We ran DFT (PBE) on HgZnS2 (space group P3m1, no. 156) (+0.8% uniaxial strain along [0001]) and found that its calculated band gap is 0.34 eV.